Computed values

According to PBEsol, SrSn$_2$S$_3$ (I4/mmm) has a volume of 24.8 Å³/atom.

According to PBEsol0, CdGa$_2$Se$_2$ (R$\bar{3}$m) has a volume of 26.5 Å³/atom.